| compound | space group | theory | remark | energy of mixing from Ba2Pt2InSnGe4 and Ba2Pt2InPbGe4 in the P4mm structure [meV/atom] |
|---|---|---|---|---|
| tetragonal Ba₄Pt₄In₂SnPbGe₈ | I4mm | BEEF-vdW | doubtful: it includes the strain energy of another functional's geometry | 0.087 |